Computed values

compound; space group; case; functional; result
CuIr2Ti; P4/mmm; -; DFT-PBEsol; "(ρλ)_avg over directions 9.468 10⁻¹⁶ Ω m²; basal-plane ρλ 8.153 10⁻¹⁶ Ω m²; ρλ along the c-axis 13.98 10⁻¹⁶ Ω m²; Poisson's ratio (Voigt–Reuss–Hill average) 0.305; longitudinal wave velocity of the polycrystalline aggregate 5.283 km s⁻¹; vt (polycrystal) 2.798 km s⁻¹"
Ni3Si; I4/mmm; using the Ni3Ge cell parameters; DFT-PBEsol; "(ρλ)_avg over directions 8.745 10⁻¹⁶ Ω m²; basal-plane ρλ 12.64 10⁻¹⁶ Ω m²; ρλ along the c-axis 5.411 10⁻¹⁶ Ω m²"
AlCu2Ir; F-43m; -; DFT-PBEsol; (ρλ)_avg over directions 9.217 10⁻¹⁶ Ω m²
ScCaS2; R-3m; -; DFT-PBEsol; "(ρλ)_avg over directions 15.28 10⁻¹⁶ Ω m²; basal-plane ρλ 13.40 10⁻¹⁶ Ω m²; ρλ along the c-axis 21.22 10⁻¹⁶ Ω m²; Poisson's ratio (Voigt–Reuss–Hill average) 0.225; longitudinal wave velocity of the polycrystalline aggregate 7.013 km s⁻¹; vt (polycrystal) 4.177 km s⁻¹"
Zn3LaGe; I4mm; -; DFT-PBEsol; "(ρλ)_avg over directions 23.51 10⁻¹⁶ Ω m²; basal-plane ρλ 19.77 10⁻¹⁶ Ω m²; ρλ along the c-axis 37.75 10⁻¹⁶ Ω m²; Poisson's ratio (Voigt–Reuss–Hill average) 0.239; longitudinal wave velocity of the polycrystalline aggregate 4.633 km s⁻¹; vt (polycrystal) 2.712 km s⁻¹"
PdAuAgCu; P4mm; -; DFT-PBEsol; "(ρλ)_avg over directions 10.16 10⁻¹⁶ Ω m²; basal-plane ρλ 9.736 10⁻¹⁶ Ω m²; ρλ along the c-axis 11.14 10⁻¹⁶ Ω m²; Poisson's ratio (Voigt–Reuss–Hill average) 0.379; longitudinal wave velocity of the polycrystalline aggregate 4.077 km s⁻¹; vt (polycrystal) 1.797 km s⁻¹"
InV2; I4/mmm; -; DFT-PBEsol; "(ρλ)_avg over directions 12.07 10⁻¹⁶ Ω m²; basal-plane ρλ 8.781 10⁻¹⁶ Ω m²; ρλ along the c-axis 47.94 10⁻¹⁶ Ω m²; Poisson's ratio (Voigt–Reuss–Hill average) 0.243; longitudinal wave velocity of the polycrystalline aggregate 5.898 km s⁻¹; vt (polycrystal) 3.435 km s⁻¹"
SnAlS2; R-3m; -; DFT-PBEsol; "(ρλ)_avg over directions 24.80 10⁻¹⁶ Ω m²; basal-plane ρλ 20.45 10⁻¹⁶ Ω m²; ρλ along the c-axis 43.17 10⁻¹⁶ Ω m²; Poisson's ratio (Voigt–Reuss–Hill average) 0.329"
RhCuMo2; P4/mmm; -; DFT-PBEsol; "(ρλ)_avg over directions 6.501 10⁻¹⁶ Ω m²; basal-plane ρλ 6.898 10⁻¹⁶ Ω m²; ρλ along the c-axis 5.830 10⁻¹⁶ Ω m²; Poisson's ratio (Voigt–Reuss–Hill average) 0.337"
PdTaS2; P-6m2; -; DFT-PBEsol; "(ρλ)_avg over directions 17.63 10⁻¹⁶ Ω m²; basal-plane ρλ 16.94 10⁻¹⁶ Ω m²; ρλ along the c-axis 19.20 10⁻¹⁶ Ω m²; Poisson's ratio (Voigt–Reuss–Hill average) 0.324; longitudinal wave velocity of the polycrystalline aggregate 4.816 km s⁻¹; vt (polycrystal) 2.460 km s⁻¹"
Zn2ZrAl; P4/mmm; -; DFT-PBEsol; "(ρλ)_avg over directions 10.44 10⁻¹⁶ Ω m²; basal-plane ρλ 8.432 10⁻¹⁶ Ω m²; ρλ along the c-axis 19.90 10⁻¹⁶ Ω m²; Poisson's ratio (Voigt–Reuss–Hill average) 0.325; longitudinal wave velocity of the polycrystalline aggregate 4.945 km s⁻¹; vt (polycrystal) 2.520 km s⁻¹"
Hf2NiAu; P4mm; -; DFT-PBEsol; "(ρλ)_avg over directions 13.22 10⁻¹⁶ Ω m²; basal-plane ρλ 12.19 10⁻¹⁶ Ω m²; ρλ along the c-axis 15.92 10⁻¹⁶ Ω m²; Poisson's ratio (Voigt–Reuss–Hill average) 0.319; longitudinal wave velocity of the polycrystalline aggregate 4.004 km s⁻¹; vt (polycrystal) 2.064 km s⁻¹"